DFT results

Within TPSS, zinc blende AlP (+1.2% (110) biaxial strain) is found to have a V/N of 21.0 Å³ per atom. Experiment gives Cu (Fm-3m) a shear modulus of 44 GPa (fcc), a Young's modulus of 125 GPa (fcc, 298 K), a C11 of 168.3 GPa (fcc), a C12 of 121 GPa (fcc, single crystal, 298 K), a C44 of 75 GPa (cubic, single crystal, 298 K) and a Poisson's ratio of 0.34 (isotropic). Within GFN1-xTB (tight binding), Cu in Fm-3m is found to have a shear modulus (VRH average) of 18.67 GPa, a Hill Young's modulus EH of 51.55 GPa, a C11 of 87.10 GPa, a C12 of 64.51 GPa, a C44 of 26.14 GPa and a VRH Poisson's ratio of 0.381.